Q: What does r²SCAN+rVV10 give for amorphous 50PbO·50TeO₂ (remark: a learned potential made the glass)?
A: The average Z*(O) is -2.26 e, the average Z*(Pb) is 3.14 e and the average Z*(Te) is 3.61 e.

Q: What does r²SCAN+rVV10 give for amorphous Hf32Te68 oxide (remark: a learned potential made the glass)?
A: The average Z*(Hf) is 5.11 e, the average Z*(O) is -2.22 e and the average Z*(Te) is 4.12 e.

Task: estimate the r²SCAN+rVV10 result for amorphous 42.3Al₂O₃·20.3B₂O₃·37.4SiO₂ (remark: a learned potential made the glass).
Answer: average Z*(Al) 2.72 e, average Z*(B) 2.18 e, average Z*(O) -1.67 e and average Z*(Si) 3.19 e

Q: What does r²SCAN+rVV10 give for amorphous Ge31Se46S23 (remark: a learned potential made the glass)?
A: The average Z*(Ge) is 2.44 e, the average Z*(S) is -1.36 e and the average Z*(Se) is -0.95 e.

Q: What does r²SCAN+rVV10 give for amorphous 64.4HfO₂·13La₂O₃·12.4SrO·10.2SiO₂ (remark: a learned potential made the glass)?
A: The average Z*(Hf) is 4.71 e, the average Z*(La) is 4.18 e, the average Z*(O) is -2.40 e, the average Z*(Si) is 3.32 e and the average Z*(Sr) is 2.59 e.

Task: estimate the r²SCAN+rVV10 result for amorphous 69.9ZnO·7.5In₂O₃·14GeO₂·8.6SiO₂ (remark: a learned potential made the glass).
Answer: average Z*(Ge) 3.33 e, average Z*(In) 3.20 e, average Z*(O) -1.97 e, average Z*(Si) 3.19 e and average Z*(Zn) 2.12 e

Task: estimate the r²SCAN+rVV10 result for a-Si₀.₈₂Y₀.₁₈O₀.₉₇₅N₀.₆₂₃ (remark: a learned potential made the glass).
Answer: average Z*(N) -2.27 e, average Z*(O) -1.92 e, average Z*(Si) 3.21 e and average Z*(Y) 3.65 e

Q: What does r²SCAN+rVV10 give for amorphous In80Zn20 oxide (remark: a learned potential made the glass)?
A: The average Z*(In) is 3.24 e, the average Z*(O) is -2.16 e and the average Z*(Zn) is 2.16 e.